Crystal  Case  Theory  Remark  Core-level Si 2p3/2 binding energy (from the vacuum level of the adsorbate-free surface, calibrated to one measured line) [eV]  Core-level Si 2p3/2 binding-energy shift (relative to the substrate's own line) [eV]
fully H-covered Si(111) (one terminal H per top Si)  surface Si atom (bonded to 2 Si, and to 2 F of the adsorbate; 0.6 Å above the adsorbate-free surface's top heavy atom) beside reacted F2 (split into 2 × F (on Si)), coverage 0.87 per nm²  HSE06 ΔSCF on r²SCAN+rVV10 geometries  other products may be lower  106.22  2.16